Compound	Symmetry	System	measured	Functional	Remark	Result
N1 Ti1	-	-	shear modulus 192 GPa (cubic), Young's modulus 450 GPa (298 K), C11 625 GPa (cubic), C12 165 GPa (cubic)	PBEsol	-	electronic DOS in a window of about ±0.2 eV centered on the Fermi energy 0.401 states/eV per atom; mean Fermi velocity ⟨vF⟩ 7.371 10⁵ m/s; modulus of rigidity (Hill average) 200.1 GPa; polycrystalline Young's modulus (Hill) 491.7 GPa; C11 642.1 GPa; C12 131.6 GPa
orthorhombic S3 Sn1 Sr1	#38	-	-	PBE	-	electronic DOS in a window of about ±0.2 eV centered on the Fermi energy 0.253 states/eV per atom
cubic Ir1 W1	#221	in the unit cell of WAg	-	WC	-	electronic DOS in a window of about ±0.2 eV centered on the Fermi energy 1.711 states/eV per atom; mean Fermi velocity ⟨vF⟩ 4.237 10⁵ m/s
orthorhombic Co3 Fe4 Pd1	#65	-	-	PBE	-	electronic DOS in a window of about ±0.2 eV centered on the Fermi energy 0.969 states/eV per atom; spin polarization near the Fermi level -69.50 %; largest atomic spin magnetic moment 2.840 Bohr magnetons
rhombohedral Al1 Mg1	#166	-	-	PBE	-	electronic DOS in a window of about ±0.2 eV centered on the Fermi energy 0.398 states/eV per atom; mean Fermi velocity ⟨vF⟩ 12.28 10⁵ m/s
monoclinic Pt2 Ta1 Te6	#12	pressurized to 1.5 GPa	-	r²SCAN+D3(BJ)	-	electronic DOS in a window of about ±0.2 eV centered on the Fermi energy 0.444 states/eV per atom
hexagonal Ga1 Se1	#194	-	-	PBE+D4	-	electronic DOS in a window of about ±0.2 eV centered on the Fermi energy 0.279 states/eV per atom; mean Fermi velocity ⟨vF⟩ 8.777 10⁵ m/s; energy per atom referenced to the R3m structure 162.0 meV per atom
trigonal In3 Ni1 Pd1	#156	uniaxial strain ε = +0.75% along [112̄0]	-	PBEsol	-	electronic DOS in a window of about ±0.2 eV centered on the Fermi energy 0.309 states/eV per atom; energy relative to the unstrained structure 0.350 meV per atom; uniaxial normal stress (compression negative) 0.806 GPa
tetragonal Cu1 Pb2 Zr1	#129	-	-	PBEsol	-	electronic DOS in a window of about ±0.2 eV centered on the Fermi energy 0.510 states/eV per atom
cubic Fe1 Nd1 O3	#221	pressurized to 10 GPa	Fe1 Nd1 O3 (Pnma) at ambient pressure: ordered moment 4.57 μB (for Fe, 43 K)	LAK	not the ground state	electronic DOS in a window of about ±0.2 eV centered on the Fermi energy 1.302 states/eV per atom; spin polarization near the Fermi level 74.09 %; largest atomic spin magnetic moment 3.340 Bohr magnetons
cubic Cu3 Sn1	#221	in the unit cell of Pt₃Sn	-	PBEsol	-	electronic DOS in a window of about ±0.2 eV centered on the Fermi energy 0.321 states/eV per atom; mean Fermi velocity ⟨vF⟩ 10.33 10⁵ m/s
Ta	Fm-3m	-	-	SCAN	-	electronic DOS in a window of about ±0.2 eV centered on the Fermi energy 1.129 states/eV per atom; mean Fermi velocity ⟨vF⟩ 6.027 10⁵ m/s